Interstitial bromine (Br_i) diffusion in orthorhombic iridium monosilicide (Pnma) (at rest Br takes a site of Si and pushes that atom out, at the highest saddle for diffusion in three dimensions, Br next to 4 Si and 2 Ir, host Si displaced off the lattice sites) was studied in r²SCAN, where its shortest Br-Si interatomic distance equals 2.43 angstrom, its shortest Br-Ir interatomic distance equals 2.49 angstrom, its distance from Br to the nearest ideal Si lattice site (vacant) equals 1.35 angstrom and its bromine hopping distance equals 1.96 angstrom. Within r²SCAN, one Br atom captured by the Ru monovacancy in cubic ruthenium monosilicide (Pm-3m) (Br next to 8 Si and 4 Ru) is found to have a shortest Br-Si interatomic distance of 2.38 angstrom, a shortest Br-Ru interatomic distance of 2.64 angstrom and a distance from Br to the nearest ideal Ru lattice site (vacant) of 0.53 angstrom.